Compound & Symmetry & Case & Functional & Remark & E_f [eV] \\
\hline
Ba2AuO2Br & R-3m & neutral Br vacancy, 24-site supercell, all Δμ = 0 relative to the elemental phases & PET-OMat-S (machine-learned potential) & - & 3.61 \\
MgHg3Zn2Te6 & P3m1 & neutral Te-on-Hg antisite (site 3 of 3), 36-atom cell, from the pure elements & PET-MAD-S 1.6+D3(BJ) (machine-learned potential) & - & 1.80 \\
CsNa2CuS2 & I4mm & neutral Cu vacancy, 30-site supercell, all Δμ = 0 relative to the elemental phases & AM05 & doubtful: it includes the strain energy of another functional's geometry & 0.85 \\
Y2Sc2GaN5 & R3m & neutral N self-interstitial, 30-site supercell, all Δμ = 0 relative to the elemental phases & AM05 & doubtful: it includes the strain energy of another functional's geometry & 1.65 \\